Computed values

a-SiO2 surface at a coverage of 4.1 OH/nm², band of the O-H stretch of OH bonded to Si (2 modes per cell) at the reacting site before the step O-H* + SiMe2(NMe2)2 → O-SiMe(NMe2)2* + CH4, computational cell 1.5 nm² in area / r2SCAN+rVV10 (remark: not checked against measurements; one small patch, and a learned potential made the glass) / integrated IR absorption intensity per cell, polarised along the surface normal: 65 km/mol
H-terminated Si(110) (apart from the reaction site), band of the torsion of SiH bonded to Si (mixed with the bend of H bonded to two Si; one mode per cell) at the reacting site after the step SiH2CH3* → SiH* + CH4(g) (at two bonded surface atoms (Si-SiH2CH3 and Si-H)), computational cell 1.3 nm² in area / r2SCAN+rVV10 (remark: not checked against measurements; this method's intensities are noisy on Si and Ge, and weak ones by twofold or more; the product may have lower forms) / integrated IR absorption intensity per cell, polarised along the surface normal: 0.9 km/mol
(3 NH2 + NH3)/GaN(0001) with one adsorbate atop every surface Ga, band of the N-H stretch of hydrogen-bonded NH3 bonded to Ga (the 2nd highest in wavenumber of 3 such; 3 modes per cell), computational cell 1.0 nm² in area / r2SCAN+rVV10 (remark: not checked against measurements; the slab has an unscreened polarization field) / integrated IR absorption intensity per cell, polarised along the surface normal: 0.4 km/mol
clean Si0.75Ge0.25(001)-2×1, band of the antisymmetric deformation of SiH3 bonded to Si (2 modes per cell) at the reacting site after the step SiH4(g) → SiH3* + H* (at the two atoms of one dimer (bare Si and bare Si)), computational cell 2.4 nm² in area / r2SCAN+rVV10 (remark: not checked against measurements; this method's intensities are noisy on Si and Ge, and weak ones by twofold or more; the product may have lower forms) / integrated IR absorption intensity per cell, polarised along the surface normal: 6.3 km/mol